| compound | case | functional | remark | result |
|---|---|---|---|---|
| amorphous mixed oxide of indium, gallium and zinc in the atomic proportions 2:3:1 | O atom (bonded to 1 In and 2 Ga; 2.74 Å from the defect) (the higher in coupling of 2 such) at interstitial H (charge -1; as H on metal; nearest metals In at 1.9 Å, In at 2.0 Å, Ga at 3.0 Å, Ga at 3.2 Å and In at 3.4 Å) | HSE06 on r2SCAN geometries | such values missed their lab check; a learned potential made the glass; the structure isn't a minimum in HSE06; usually not the lowest form at this charge | ¹⁷O quadrupolar coupling constant C_Q 5.66 MHz |
| amorphous Ga-Zn oxide (Ga:Zn = 1:1) | Ga atom (neighbours O at 1.93, 1.94, 1.99 and 2.11 Å; H at 1.55 Å; nearest metal Ga at 2.83 Å; 1.55 Å from the defect) at interstitial H (charge -1; as H on metal; nearest metals Ga at 1.5 Å, Zn at 2.1 Å, Ga at 2.7 Å, Zn at 2.9 Å and Ga at 3.1 Å) | LAK on r2SCAN geometries | such values missed their lab check; a learned potential made the glass; usually not the lowest form at this charge | nuclear quadrupole coupling constant C_Q of ⁷¹Ga -35.9 MHz; η (EFG) 0.27 |
| a-InGaZnO4 at a low density of 5.24 g/cm³ | mean spectrum of 8 random O atoms, no defects, quench #7, broadening = 1 eV, energy calibrated to expt. ZnO peak | r2SCAN with a full core hole | not checked against measurements; a learned potential made the glass | σ_peak of the O K-edge absorption (single peak) 1.02 Mb |
| (001)Si/Si4O5N2 structure | O atom (bonded to 3 Si at 1.75 to 1.92 Å; 4.7 Å from the defect's centre; 0.7 Å into the amorphous Si4O5N2 from the interface) at an N vacancy (charge +1; 1.6 Å into the amorphous Si4O5N2 from the interface) in a stack | r2SCAN ΔSCF on HSE06 geometries | atoms' shifts narrowly missed their lab check; one small model of the interface | O 1s core-electron binding energy shift (ΔCEBE), zeroed at the interior average of the amorphous Si4O5N2 film without the defect 1.16 eV |